Q: What does r²SCAN on HSE06 geometries give for aluminum-site scandium complexed with nitrogen-site carbon in aluminium nitride (charge 0, spin 1/2, about C3v symmetry, nucleus: N with 4 Al at 1.90 to 1.93 Å, 5.13 Å from the atom with the most spin) (remark: in a test radical the isotropic part was over 25% off the all-electron value)?
A: The ¹⁴N isotropic hyperfine coupling constant is 0.46 MHz and the ¹⁴N anisotropic hyperfine constant b (A∥ = a + 2b) is 0.26 MHz.

Q: What does DD-r²SCAN give for Al on Si's site next to interstitial H in alpha-quartz SiO2 (P3221) (net spin 1 μB at charge +1 and 0 μB at charge 0) (remark: such values missed their lab check)?
A: The Franck–Condon energy E_FC in final charge state +1, from the ground-state geometry of initial charge state 0 is 1.48 eV, the Huang-Rhys parameter for charge state +1, from the relaxed geometry of charge state 0 is 26, the ħω_eff, charge state q = +1, along the +1/0 configuration coordinate is 48 meV, the Franck–Condon energy E_FC in final charge state 0, from the ground-state geometry of initial charge state +1 is 1.81 eV, the Huang-Rhys parameter for charge state 0, from the relaxed geometry of charge state +1 is 27 and the ħω_eff, charge state q = 0, along the +1/0 configuration coordinate is 61 meV.

Q: What does r²SCAN ΔSCF on r²SCAN+rVV10 geometries give for a surface Ir atom (bonded to 9 Ir, and to Cl and Mo of the adsorbate; 0.1 Å above the adsorbate-free surface's top heavy atom) beside the adsorbed product of the step MoO2Cl2 → MoOCl2* + O* on bare Ir(111) (coverage 0.98 per nm²) (remark: its lab check passed, but had no case like this; the product may have lower forms)?
A: The binding energy of the Ir 4f7/2 photoemission line (zero at the Fermi level, calibrated using one measured line) is 60.58 eV, the XPS chemical shift of Ir 4f7/2 from the substrate component is -0.23 eV, the initial-state contribution to the Ir 4f7/2 core-level shift relative to the substrate peak is -0.22 eV and the final-state term of ΔE_B(Ir 4f7/2) relative to the substrate peak is -0.01 eV.

Q: What does DD-PBE0 on HSE06 geometries give for Al on Zr's site next to Ga on Zr's site in monoclinic ZrO2 (P21/c) (charge -1, spin 1/2, about C1 symmetry, nucleus: O with 1 Ga at 1.91 Å and 2 Zr at 2.13 to 2.19 Å, 2.56 Å from the atom with the most spin) (remark: this charge is never the stable one)?
A: The ¹⁷O isotropic hyperfine coupling constant is -15.9 MHz, the uniaxial hyperfine constant b of the oxygen-17 nucleus (A∥ = a + 2b) is -13.5 MHz, the nuclear quadrupole coupling constant of ¹⁷O is -4.10 MHz and the ∫(ρ↑ − ρ↓) dV over the atom's Voronoi cell is 0.076 electrons.

Q: What does DFT-r2SCAN give for a Ga atom (bonded to 4 O; 3.85 Å from the defect) at interstitial H (charge -1; as H on metal; nearest metals Ga at 1.6 Å, Ga at 2.3 Å, Ga at 2.8 Å, Ga at 2.9 Å and Zn at 3.0 Å) in amorphous Ga-Zn oxide (Ga:Zn = 5:1) (remark: not checked against measurements; a learned potential made the glass; usually not the lowest form at this charge; without the cell's charged background, about 0.2 eV higher per unit of positive charge; with the core hole its sign may differ)?
A: The Ga 1s binding energy shift without final-state effects, relative to the Ga average in the defect-free film is 0.13 eV and the Ga 1s binding energy shift without final-state effects, relative to the same atom in the absence of the defect is -0.06 eV.

Q: What does DFT-HSE06 give for P vacancy near the pseudomorphic In0.5Ga0.5P/GaAs(001) interface (6.3 Å into the In0.5Ga0.5P from interface 1, at a site bonded to 2 Ga + 2 In) (remark: one site in one model; this method missed its lab check)?
A: The isotropic part of the 115In hyperfine tensor at the atom with the largest spin, charge state -2 is 2438.6 MHz.

Task: estimate the r²SCAN+rVV10 result for a single Au adatom on uncoated RuAl(110) (unreacted with the surface) (remark: this method missed its lab check; the program warned about an electronic state; the slab's magnetism may be an artefact).
Answer: single-atom adsorption strength relative to the gas-phase atom (higher = more strongly bound) 3.67 eV

Q: What does r²SCAN ΔSCF on r²SCAN+rVV10 geometries give for a surface Cu atom (bonded to 9 Cu, and to Si of the adsorbate; level with the adsorbate-free surface's top heavy atom) beside intact adsorbed SiF3 on clean (111) surface of copper (coverage 1.14 per nm²) (remark: its lab check passed, but had no case like this)?
A: The binding energy of the Cu 2p3/2 photoemission line (zero at the Fermi level, calibrated using one measured line) is 933.24 eV, the XPS chemical shift of Cu 2p3/2 from the substrate component is 0.43 eV, the initial-state contribution to the Cu 2p3/2 core-level shift relative to the substrate peak is 0.61 eV and the final-state term of ΔE_B(Cu 2p3/2) relative to the substrate peak is -0.18 eV.

Q: What does HSE06 on r²SCAN geometries give for a Zn atom (bonded to 4 O; 2.60 Å from the defect) at interstitial H (charge -1; as a hydroxyl; nearest metals Ga at 2.5 Å, Zn at 2.6 Å, Zn at 2.7 Å, Ga at 2.7 Å and Ga at 3.6 Å) in Ga-Zn-O in the amorphous phase (Ga:Zn at. ratio 1:1) (remark: such values missed their lab check; a learned potential made the glass; metals trap two of the electrons; includes a lasting rearrangement of the glass)?
A: The ⁶⁷Zn quadrupolar coupling constant C_Q is -19.6 MHz.

Task: estimate the r²SCAN+rVV10 result for a parallel bilayer of GaSe-type AlSe in AbbA BccB stacking (sites lettered from the bottom, anions in capitals) (remark: not checked against measurements).
Answer: vacuum-aligned VBM (upper-side vacuum as zero, at 0.21 of the Γ-to-K path) -5.814 eV, layer-resolved VBM weight (layer 1, numbered bottom to top) 50 %, layer-resolved VBM weight (layer 2, numbered bottom to top) 50 %, M-point conduction-band minimum (CBM) measured from the upper-surface vacuum level -3.876 eV, fraction of the CBM state localized on layer 1 from the bottom 44 % and fraction of the CBM state localized on layer 2 from the bottom 56 %

Q: What does optB88-vdW on rev-vdW-DF2 geometries give for an ordered monolayer of the thiol C18H38S (R-SH → RS* + H*, R = octadecyl, H* on a surface anion) on bare tetragonal SrTiO3(001), SrO-ended (3.3 molecules per nm², 1 per cell) (remark: not checked against measurements)?
A: The energy change per molecule on reaction of the gas with the uncoated surface (negative if energy is released) is -3.42 eV.

Task: estimate the DD-PBE0 on HSE06 geometries result for aluminum-site yttrium complexed with aluminum-site carbon in alpha-aluminium oxide (R-3c) (charge +2, spin 1/2, about C1 symmetry, nucleus: Al with 6 O at 1.81 to 2.01 Å, 2.01 Å from the atom with the most spin).
Answer: ²⁷Al nuclear quadrupole coupling constant (NQCC) -8.20 MHz and ∫(ρ↑ − ρ↓) dV over the atom's Voronoi cell -0.005 electrons

Task: estimate the r²SCAN+rVV10 result for the etch step (*Si)2(*SiH)Si• + C2F6(g) → (*Si)2(*SiH)SiF + CF3(CF2)(g) (the dangling bond taking F from C2F6) on (2×1) Si(100) with one hydrogen atom chemisorbed on each atom of the surface dimers (1.18 nm² cell).
Answer: final-state length of the newly formed Si–F bond 1.62 Å

Q: What does RPBE//r²SCAN+rVV10 give for the etch step (*N)2(*NH)SiH + H2O(g) → (*N)2SiH(OH)···*NH2 (H2O adding across the Si-N back bond (to *NH)) on Si-H/NH-terminated β-Si3N4(0001) at 6.0 and 6.0 nm⁻² respectively (1.50 nm² cell) (remark: not checked against measurements)?
A: The reactant adsorption energy (negative if bound) is 0.04 eV and the product energy minus the sum of the isolated reactant energies is 1.02 eV.

Task: estimate the rev-vdW-DF2 result for the reaction NiCp(NO)* → Ni(Cp)* + NO* on Al/Ni-terminated NiAl(110) precovered with 12.8 Al per nm² (0.94 nm² cell) (remark: this method missed its lab check on clean surfaces' barriers; the surface itself rearranges).
Answer: reaction barrier measured from the adsorbed reactant 0.75 eV and energy of the activated complex relative to the reactant in the gas phase -2.55 eV

Task: estimate the DFT-HSE06 result for Ga vacancy near the pseudomorphic Al0.25Ga0.75N/GaN(0001) interface (6.1 Å into the Al0.25Ga0.75N from interface 2, the N face, (000-1), of GaN against Al0.25Ga0.75N, at a site bonded to 4 N) (remark: one site in one model; a metastable level; the defect moves or rebonds away from this site; includes a wider rearrangement of the stack; a broken-symmetry spin state; this method missed its lab check).
Answer: +2/+1 CTL relative to the GaN VBM 0.56 eV, thermodynamic transition level (+2/+1), energy below the conduction band edge of GaN 2.65 eV, +2/+1 CTL relative to the Al0.25Ga0.75N VBM 0.83 eV and thermodynamic transition level (+2/+1), energy below the conduction band edge of Al0.25Ga0.75N 2.89 eV

Q: What does ωB97M-V/SMD//B3LYP-D4 give for the first transition state in the aqueous oxidation of the Si-C bond of Si(OSiH3)(OH)2-CH3 (a cluster model of a low-k organosilicate) by peracetic acid (3 further explicit waters, etchant at 1 mol/L, multistep oxidation; at this point: Si-O forms and 4 H transfers)?
A: The Wiberg index of the scissile Si–C bond to the leaving group is 0.80, the net atomic charge of the silicon centre from intrinsic atomic orbitals is 1.78 e, the net atomic charge of the leaving C from IAO population analysis is -0.92 e and the Wiberg index of the developing Si···O bond is 0.20.

Q: What does LAK on r²SCAN geometries give for α-Ga2O3 in space group R-3c with Ge on 1.56% of its Ga sites, N(Ge) = 6.5×10²⁰ cm⁻³ (periodic array of neutral dopants, at the undoped r2SCAN lattice, no spin-orbit coupling) (remark: the same calculation in HSE06 missed its lab check)?
A: The optical effective mass for E ∥ c (pure host, rigid bands, equal electron count) is 0.389 m_0 and the free-carrier optical mass for light polarized perpendicular to c (rigid-band host, equal electron concentration) is 0.371 m_0.

Q: What does DFT-HSE06 give for N on Si's site with added H near the interface of SiO2 on Si0.75Ge0.25(001) strained to Si (8.1 Å into the Si0.75Ge0.25 from interface 1) (remark: one site in one model)?
A: The total spin moment in charge state +1 is 1 μ_B and the max. Hirshfeld spin per atom (Si, q = +1) is 0.42 μ_B.

Q: What does r²SCAN+rVV10 give for the reaction Ge-Se + H2O → Ge-OH + H-Se of one molecule with one Ge-Se bond in a-GeSe2 (at one 2.39 Å bond picked as typical, with the attacked Ge bonded to 4 Se, and the leaving Se to 2 Ge at an angle of 78° to the bond, in the product) (remark: a learned potential made the glass)?
A: The internuclear distance r between the attacked germanium and the leaving selenium is 3.84 Å, the Ge–O_mol distance at the attacked Ge is 1.78 Å, the separation between the incoming molecule's O and the transferred H is 3.62 Å and the leaving Se–transferred H separation is 1.47 Å.

Q: What does DFT-r2SCAN give for B on Si's site next to P on Si's site in Si2N2O (Cmc21) (in its lowest form at each charge) (remark: the pair may not be bound; not checked against measurements)?
A: The Ω_rel for q = -2 with E_F at the valence-band maximum is 2.3 Å³, the ΔV_rel (q = -2, E_F = E_C) is -19.0 Å³, the dΔE_f/dε for (001) in-plane biaxial strain (positive in tension), q = -2, ε_F = 0 at the VBM is -76 meV/% and the formation energy strain slope, uniaxial tension ∥ [100], q = -2, E_F − E_VBM = 0 is -7 meV/%.

Q: What does r²SCAN on r²SCAN+rVV10 geometries give for an F atom (bonded to 3 La of the surface) of reacted F2 (split into 2 × F (on La)) on hydroxylated h-La2O3(0001) with 10.0 OH nm⁻² (coverage 0.83 per nm²) (remark: one of several forms of this termination; the surface is metastable, as it has a lower form; other products may be lower)?
A: The ground-state Bader charge of F is -0.82 e.

Task: estimate the DFT-r2SCAN result for an In atom (bonded to 5 O; 3.32 Å from the defect) at an O vacancy with one H 4.0 Å away (charge -1; as H on metal; the missing O was bonded to 2 In and 1 Ga; the metals nearest to the vacant site are Zn at 1.7 Å, In at 2.0 Å, In at 2.5 Å, Zn at 3.0 Å and Ga at 3.5 Å) in amorphous InGaZnO4 (cooled at 270 K/ps) (remark: not checked against measurements; a learned potential made the glass; it may ionize in a larger cell; metals trap two of the electrons, and in HSE06 such forms are almost never as stable as charge +1; without the cell's charged background, about 0.2 eV higher per unit of positive charge; with the core hole its sign may differ).
Answer: In 1s binding energy shift without final-state effects, relative to the In average in the defect-free film -0.01 eV and In 1s binding energy shift without final-state effects, relative to the same atom in the absence of the defect 0.10 eV

Task: estimate the DFT-r2SCAN result for an O atom (bonded to 2 In and 1 Zn; 2.75 Å from the defect) at interstitial H (charge -1; as H on metal; nearest metals Zn at 1.7 Å, In at 1.8 Å, In at 2.8 Å, In at 2.8 Å and Ga at 3.4 Å) in amorphous In-Ga-Zn oxide (In:Ga:Zn = 3:1:2) (remark: not checked against measurements; a learned potential made the glass; usually not the lowest form at this charge; without the cell's charged background, about 0.2 eV higher per unit of positive charge; with the core hole its sign may differ).
Answer: O 1s binding energy shift without final-state effects, relative to the O average in the defect-free film -0.79 eV and O 1s binding energy shift without final-state effects, relative to the same atom in the absence of the defect -0.29 eV

Task: estimate the HSE06-D3(BJ)//r²SCAN+rVV10 result for the reaction O-H* + SiH2(NHtBu)2 → O-SiH2(NHtBu)* + tBuNH2 (first ligand exchange) on hydroxylated monoclinic HfO2(-111) surface bearing 2.3 terminal OH and 2.3 bridging OH per nm² (1.31 nm² cell) (remark: r2SCAN+rVV10 missed its lab check on barriers; a more strongly bound state lies off this path; the gas binds more strongly elsewhere, from where a barrier would be higher; the saddle may be that of another motion).
Answer: forward barrier, largest rise from a minimum to a saddle point 0.33 eV

Q: What does r²SCAN+rVV10//rev-vdW-DF2 give for the dissociation of adsorbed SiH3N(CH3)2 into adsorbed SiH2N(CH3)2 and H on the Co/Si-terminated CoSi2(110) surface (remark: the same calculation in rev-vdW-DF2 missed its lab check; it probably has a faster way to split; DFT didn't follow the whole path)?
A: The energy of the activated complex relative to the reactant in the gas phase is -0.90 eV.

Q: What does DFT-r2SCAN give for interstitial helium in wolfram (Pm-3n) (another low site, He next to 4 W, 1.79 Å from the nearest ideal W site) (remark: rough, from a coarse k-mesh)?
A: The Ω_rel is 5.3 Å³.

Q: What does DFT-HSE06 give for hafnium-site silicon complexed with oxygen-site nitrogen in hafnium zirconate (Pc) (polar orthorhombic phase, Hf and Zr in alternate (001) planes, charge +2, spin 1/2, on the O site with 2 Hf and 2 Zr at a mean 2.19 Å, about C1 symmetry, nucleus: O with 1 Hf at 2.05 Å and 2 Zr at 2.05 to 2.13 Å, 2.87 Å from the atom with the most spin)?
A: The ¹⁷O HFC principal value A_ii (lowest in magnitude) is -1.95 MHz, the intermediate-magnitude principal value of the ¹⁷O hyperfine tensor is -1.98 MHz, the ¹⁷O HFC principal value A_ii (greatest in magnitude) is -5.72 MHz and the core-polarization contribution to the ¹⁷O isotropic hyperfine coupling constant is 0.75 MHz.

Task: estimate the DFT-r2SCAN result for oxygen-site nitrogen complexed with oxygen-site nitrogen in cubic scandium(III) oxide (Ia-3) (charge +3, C1 symmetry, local vibrational mode: the only one, mainly a stretch of N-N) (remark: its lab check passed, but had no case like this).
Answer: ν_harm 1898 cm^-1 and ω_harm (¹⁴N → ¹⁵N at both defect N sites) 1834 cm^-1

Task: estimate the DFT-r2SCAN result for Be on Al's site at the Al core of the perfect 60° dislocation in AlAs (F-43m) (Burgers vector 1/2⟨110⟩, line along ⟨110⟩, glide plane (111), core structure: glide set, with a 5/7 ring and a single period, one defect per 16.1 Å of line).
Answer: nearest-neighbor distance of Be at the dislocation core, charge state -1 2.16 Å, Löwdin Q(Be), core site, charge state -1 1.33 e, distance r from the core center, most stable site, charge state -1 1.1 Å and excess Voronoi volume of its most stable site in the clean dislocation core, for charge state -1 18.6 %

Q: What does r²SCAN+rVV10 on rev-vdW-DF2 geometries give for an ordered monolayer of the phosphonic acid C8H19O3P (R-PO(OH)2 → RPO3H* + ½ H2, R = octyl) on bare Rh(111) (4.6 molecules per nm², 2 per cell) (remark: not checked against measurements)?
A: The energy change per molecule on reaction of the gas with the uncoated surface (negative if energy is released) is -2.34 eV and the surface work function prior to functionalisation is 5.25 eV.

Q: What does DD-r²SCAN give for gallium-site germanium complexed with gallium-site iron in β-gallia (in its lowest form at each charge) (remark: the supercell may bias an open shell's anisotropy; not checked against measurements)?
A: The algebraically smallest eigenvalue of P_ij, the elastic dipole tensor, in the +1 charge state with E_F at the valence-band edge (positive if the crystal expands) is 0.6 eV, the intermediate principal component of the defect elastic dipole in charge state +1, Fermi energy at the valence-band maximum, positive for a defect that expands the host is 0.9 eV and the maximum principal elastic dipole, charge +1, E_F − E_VBM = 0 (positive for expansion) is 2.2 eV.